ordered SnSe₀.₅Te₀.₅, two-dimensional structure, strained -1.2% along both in-plane axes by HSE12 => electron affinity (EA) 3.4 eV